| crystal | system | functional | remark | Hill bulk modulus, BH [GPa] | Hill shear modulus, GH [GPa] |
|---|---|---|---|---|---|
| Si,Ce-codoped polar orthorhombic Hf0.5Zr0.5O2 (Pca2₁) with 3.12% Si and 3.12% Ce on the cation sites | unstressed, disorder represented by a single Hf15Zr15SiCeO64 quasirandom cell | DFT (r2SCAN) | not checked against measurements | 207 | 105 |
| La,Cl-codoped polar orthorhombic Hf0.5Zr0.5O2 (Pca2₁) with La on 6.25% of cation sites and Cl on 3.12% of anion sites | unstressed, disorder represented by a single Hf15Zr15La2O62Cl2 quasirandom cell | DFT-PBEsol | not checked against measurements | 190 | 95 |